First-principles data

Compound  Case  Method  Remark  Standard deviation of the defect formation energy across sites (q = +2) [eV]
vacant O site in amorphous In–Ga–Mg oxide (In:Ga:Mg = 1:1:1)  EF at the CBM, referenced to ½O2  DD-PBE0  a learned potential made the glass; not checked against measurements  0.62